DFT results

Formula & Case & Theory & Remark & Energy relative to the start at s = 0.07 Å [meV per 8-atom cell] & Energy relative to the start at s = 0.13 Å [meV per 8-atom cell] & Energy relative to the start at s = 0.22 Å [meV per 8-atom cell] & Energy relative to the start at s = 0.31 Å [meV per 8-atom cell] & Energy relative to the start at s = 0.4 Å [meV per 8-atom cell] \\
\hline
ML NbOCl2 (structure type: NbOI2) & at +2% strain along the metal-oxygen chain axis with the other axis held, uniform polarization reversal at fixed lattice, s is the path length over all atoms & r2SCAN+rVV10 & not checked against measurements & 6.7 & 40.2 & 82.8 & 39.6 & 17.3 \\